Li$_{4}$Sm$_{3}$Ge$_{4}$ (Immm) by r²SCAN -> λ$_{dip}$ (reflectance) 740 nm, reflectance at the dip 42 %
NbV$_{3}$W$_{2}$ (Cmmm) by r²SCAN -> λ$_{dip}$ (reflectance) 400 nm, reflectance at the dip 54 %
Sc$_{2}$Mg$_{2}$PtCuZn$_{2}$ (P$\bar{4}$m2) by r²SCAN -> λ$_{dip}$ (reflectance) 450 nm, reflectance at the dip 36 %
YGaSn (P3m1) by r²SCAN -> λ$_{dip}$ (reflectance) 510 nm, reflectance at the dip 49 %
TaPd4Au4 (I4/mmm) by r²SCAN -> λ$_{dip}$ (reflectance) 480 nm, reflectance at the dip 57 %
Mg$_{3}$VIr$_{4}$ (P4/mmm) by r²SCAN -> λ$_{dip}$ (reflectance) 670 nm, reflectance at the dip 54 %
GdPt (Pnma) by r²SCAN -> λ$_{dip}$ (reflectance) 680 nm, reflectance at the dip 42 %
Pt$_{4}$CuAl$_{3}$ (I4/mmm) by r²SCAN -> λ$_{dip}$ (reflectance) 490 nm, reflectance at the dip 45 %
Ca$_{2}$Ni$_{3}$P$_{4}$ (P$\bar{4}$m2) by r²SCAN -> λ$_{dip}$ (reflectance) 650 nm, reflectance at the dip 30 %
HfBi (Pmmn) by r2SCAN+rVV10 -> λ$_{dip}$ (reflectance) 390 nm, reflectance at the dip 44 %
2H-NbSe2 (P63/mmc) by r2SCAN+rVV10 -> λ$_{dip}$ (reflectance) 620 nm, reflectance at the dip 31 %
TaPt$_{3}$ (P6$_{3}$/mmc) by r²SCAN -> λ$_{dip}$ (reflectance) 590 nm, reflectance at the dip 50 %
Li$_{17}$Ag$_{3}$Sn$_{6}$ (P31m) by r²SCAN -> λ$_{dip}$ (reflectance) 740 nm, reflectance at the dip 39 %
Sc$_{4}$PtCu$_{2}$Ag (R$\bar{3}$m) by r²SCAN -> λ$_{dip}$ (reflectance) 460 nm, reflectance at the dip 27 %
Sc5NiPd2 (Pbam) by r²SCAN -> λ$_{dip}$ (reflectance) 410 nm, reflectance at the dip 40 %
Ta$_{4}$CoP (I422) by r²SCAN -> λ$_{dip}$ (reflectance) 490 nm, reflectance at the dip 49 %